Calculated properties

amorphous form of Ga2O3, Ga atom (bonded to 5 O; 3.32 Å from the defect) at an O vacancy with one H 2.5 Å away (charge -1; as H on metal; the missing O was bonded to 3 Ga; the metals nearest to the vacant site are Ga at 1.1 Å, Ga at 1.6 Å, Ga at 2.5 Å, Ga at 3.1 Å and Ga at 3.4 Å) / r2SCAN meta-GGA (remark: not checked against measurements; a learned potential made the glass; metals trap two of the electrons; without the cell's charged background, about 0.2 eV higher per unit of positive charge; with the core hole its sign may differ) / initial-state Ga 1s binding-energy shift (relative to its element's mean in the defect-free film) 0.14 eV / initial-state Ga 1s binding-energy shift (relative to the same atom without the defect) 0.17 eV
non-crystalline Ga-Zn oxide of metal composition Ga:Zn = 5:1, Ga atom (bonded to 6 O; 3.53 Å from the defect) at an O vacancy (charge 0; the missing O was bonded to 3 Ga and 1 Zn; nearest metals Ga at 1.6 Å, Ga at 1.8 Å, Ga at 2.1 Å, Zn at 2.7 Å and Ga at 3.5 Å) / r2SCAN meta-GGA (remark: not checked against measurements; a learned potential made the glass; with the core hole its sign may differ) / initial-state Ga 1s binding-energy shift (relative to its element's mean in the defect-free film) -0.38 eV / initial-state Ga 1s binding-energy shift (relative to the same atom without the defect) -0.17 eV